Calculated properties

## [Se(OH)3]⁺(aq) = [SeO(OH)2](aq) + H⁺(aq)
DLPNO-CCSD(T)/CBS//B3LYP-D4 plus ωB97M-V/SMD solvation with no outer waters and a literature proton hydration energy results
remark: the same calculation in ωB97M-V/SMD missed its lab check; the method's mean absolute error on like measurements is 4.4 log units
ionisation constant pKa at 25 °C: -8.0